Calculated properties

Formula & Symmetry & Case & Theory & Result \\
\hline
La6As2SbBi3 & P-1 & - & DFT (LDA) & density of states within about 0.4 eV of the Fermi level 0.204 states/eV per atom \\
MgIr4 & - & (110) film, about 13 Å thick ({210} on the underlying cubic axes), with Ru for the outermost Ir & optB88-vdW & work function 4.63 eV \\